Computed values

Q: What does r2SCAN give for YLuTa2O8 [No. 5] (+1.2% (001) biaxial strain)?
A: The cell volume per atom is 12.3 A^3/atom.